compound & case & theory & remark & result \\
\hline
hydroxylated (0001) surface of wurtzite ZnO with 5.6 bridging OH groups per nm² & surface Zn atom (bonded to 5 O; 1.1 Å below the adsorbate-free surface's top heavy atom; one of 2 alike) beside intact adsorbed aniline, coverage 0.92 per nm² & r2SCAN+rVV10 & the slab has an unscreened polarization field; a bond of the surface opens & shortest Zn–O bond length 1.99 Å; largest bond length d(Zn–O) 2.22 Å \\
bare amorphous InGaZnO$_{4}$ substrate & surface Zn atom (bonded to 3 O, and to O of the adsorbate; 1.6 Å below the adsorbate-free surface's top heavy atom) beside reacted HCOOH (split into CHO2 (on In and Zn) and H (on O)), coverage 0.86 per nm² & r2SCAN+rVV10 & one small patch, and a learned potential made the glass; other products may be lower & shortest Zn–O bond length 1.93 Å; largest bond length d(Zn–O) 2.04 Å; Zn–O(ads) bond length 2.01 Å \\